{"compound": "TaMo5", "space_group": "P-3m1", "system": "(11-20) surface plane, 4.5 Å thick layer", "method": "r²SCAN", "density of states within about 0.2 eV of the Fermi level [states/eV per atom]": 1.139}
{"compound": "CuSn4", "space_group": "P4/nbm", "system": "(1 0 1) surface plane, 6.4 Å thick layer", "method": "PBEsol", "density of states within about 0.2 eV of the Fermi level [states/eV per atom]": 0.431}
{"compound": "Al8Si", "space_group": "I4/mmm", "system": "(1 0 1) surface plane, 3.6 Å thick layer", "method": "HSE06", "remark": "doubtful", "density of states within about 0.2 eV of the Fermi level [states/eV per atom]": 0.606}
{"compound": "Mg4AgGa5", "space_group": "P4/mmm", "system": "(1 0 1) surface plane, 11.9 Å thick layer", "method": "BEEF-vdW", "density of states within about 0.2 eV of the Fermi level [states/eV per atom]": 0.330}
{"compound": "α-polonium", "system": "(0 0 1) surface plane, 9.9 Å thick layer", "method": "HSE12s", "density of states within about 0.2 eV of the Fermi level [states/eV per atom]": 0.589}
{"compound": "InBP2", "space_group": "P3m1", "method": "PBEsol", "density of states within about 0.2 eV of the Fermi level [states/eV per atom]": 0.171, "shear modulus (Hill average) [GPa]": 37.03, "Young's modulus (Hill average) [GPa]": 97.40, "elastic constant C11 [GPa]": 116.4, "elastic constant C12 [GPa]": 63.94, "elastic constant C13 [GPa]": 50.55}
{"compound": "Sc2SbS", "space_group": "R3m", "system": "(11-20) surface plane, 5.6 Å thick layer", "method": "HSEsol", "density of states within about 0.2 eV of the Fermi level [states/eV per atom]": 0.490}
{"compound": "BaAg2In2", "space_group": "P4/nmm", "system": "(1 0 0) surface plane, 4.8 Å thick layer", "method": "PBEsol", "density of states within about 0.2 eV of the Fermi level [states/eV per atom]": 0.645}
{"compound": "BaAuIn2Si", "space_group": "I4mm", "system": "(1 0 0) surface plane, 4.6 Å thick layer", "method": "HSE06", "density of states within about 0.2 eV of the Fermi level [states/eV per atom]": 0.440}
{"compound": "SrAuAg", "space_group": "P-6m2", "system": "(11-20) surface plane, 9.4 Å thick layer", "method": "PBEsol", "density of states within about 0.2 eV of the Fermi level [states/eV per atom]": 0.373}
{"compound": "Mo2RuCu", "space_group": "P4mm", "system": "(1 1 0) surface plane, 6.7 Å thick layer", "method": "SOGGA", "density of states within about 0.2 eV of the Fermi level [states/eV per atom]": 1.164}
{"compound": "Sc3Zr2Co2", "space_group": "C2/m", "system": "(001) surface, 7.4 Å film", "method": "PBEsol", "density of states within about 0.2 eV of the Fermi level [states/eV per atom]": 1.302}
{"compound": "TiCoP", "space_group": "Pnma", "system": "(0 0 1) surface plane, 13.5 Å thick layer", "method": "r²SCAN", "density of states within about 0.2 eV of the Fermi level [states/eV per atom]": 0.637}
{"compound": "Mg2LaPt2", "space_group": "I4/mmm", "method": "r²SCAN", "density of states within about 0.2 eV of the Fermi level [states/eV per atom]": 0.422}
{"compound": "Pt2Cu", "system": "(0001) slab, thickness t ≈ 13 Å", "method": "r²SCAN", "remark": "doubtful", "density of states within about 0.2 eV of the Fermi level [states/eV per atom]": 0.929}
{"compound": "silicon monotelluride", "space_group": "P-3m1", "system": "two-dimensional crystal, 1-layer", "method": "MS-PBEl", "density of states within about 0.2 eV of the Fermi level [states/eV per atom]": 0.129}
{"compound": "SrCu2Sn", "space_group": "P63/mmc", "system": "(10-10) surface, 7.6 Å film", "method": "rev-vdW-DF2", "remark": "doubtful", "density of states within about 0.2 eV of the Fermi level [states/eV per atom]": 0.586}
{"compound": "VNi2Al3", "space_group": "P4/mmm", "system": "(1 1 0) surface plane, 5.9 Å thick layer", "method": "r²SCAN", "remark": "doubtful", "density of states within about 0.2 eV of the Fermi level [states/eV per atom]": 0.382, "spin polarisation near the Fermi level [%]": 10.40, "largest spin moment on one atom [μB]": 2.155}
{"compound": "PuRh3", "space_group": "Pm-3m", "system": "(1 1 1) surface plane, 9.1 Å thick layer", "method": "PBEsol", "density of states within about 0.2 eV of the Fermi level [states/eV per atom]": 4.198}
{"compound": "YIrGa", "space_group": "Pnma", "system": "(0 0 1) surface plane, 3.8 Å thick layer", "method": "r2SCAN+SOC", "remark": "doubtful", "density of states within about 0.2 eV of the Fermi level [states/eV per atom]": 0.505}
{"compound": "Mg2Au3Bi", "space_group": "P4/mmm", "system": "(1 1 0) surface plane, 7.1 Å thick layer", "method": "HSE06", "remark": "doubtful", "density of states within about 0.2 eV of the Fermi level [states/eV per atom]": 0.322}
{"compound": "Ca2Pd2In3", "system": "(110) film, about 8 Å thick (on the ordered crystal's own axes)", "method": "r²SCAN", "density of states within about 0.2 eV of the Fermi level [states/eV per atom]": 0.470}
{"compound": "YScGa", "system": "(100) slab, about 8 Å thick, orientation given in the ordered crystal's axes, with cadmium in place of the outermost gallium", "method": "SG4", "density of states within about 0.2 eV of the Fermi level [states/eV per atom]": 1.481}
{"compound": "La2BiTe", "space_group": "R-3m", "method": "PBEsol", "density of states within about 0.2 eV of the Fermi level [states/eV per atom]": 0.491, "mean Fermi velocity [10⁵ m/s]": 5.358, "shear modulus (Hill average) [GPa]": 28.84, "Young's modulus (Hill average) [GPa]": 74.04, "elastic constant C11 [GPa]": 95.38, "elastic constant C12 [GPa]": 29.79}
{"compound": "Zr2RuGa3", "space_group": "P63/mmc", "system": "(10-10) surface, 13.5 Å film", "method": "r²SCAN", "density of states within about 0.2 eV of the Fermi level [states/eV per atom]": 0.743}
{"compound": "Pt2B", "system": "(010) slab, thickness of about 8 Å, with substitution of the outermost Pt by Ni", "method": "TM", "density of states within about 0.2 eV of the Fermi level [states/eV per atom]": 0.504}
{"compound": "Hf3NbCN2", "space_group": "I4mm", "system": "(100) surface, 9.0 Å film", "method": "r2SCAN+SOC", "density of states within about 0.2 eV of the Fermi level [states/eV per atom]": 0.477}
{"compound": "ScHfGe4", "space_group": "Amm2", "system": "(0 1 0) surface plane, 3.8 Å thick layer", "method": "PBEsol", "density of states within about 0.2 eV of the Fermi level [states/eV per atom]": 0.406}
{"compound": "RuRh2Pt", "space_group": "I4/mmm", "system": "(1 0 0) surface plane, 3.8 Å thick layer", "method": "LDA", "density of states within about 0.2 eV of the Fermi level [states/eV per atom]": 1.900}
{"compound": "Pt3Au2Cu4", "space_group": "C2/m", "method": "HSE12s+SOC", "density of states within about 0.2 eV of the Fermi level [states/eV per atom]": 0.259}
{"compound": "Ta3VW4", "space_group": "P4/mmm", "system": "(1 1 0) surface plane, 6.7 Å thick layer", "method": "PBEsol", "remark": "doubtful", "density of states within about 0.2 eV of the Fermi level [states/eV per atom]": 0.905}
{"compound": "Rb4Hg2O", "space_group": "C2/m", "system": "(1 1 0) surface plane, 12.4 Å thick layer", "method": "r²SCAN", "density of states within about 0.2 eV of the Fermi level [states/eV per atom]": 0.443}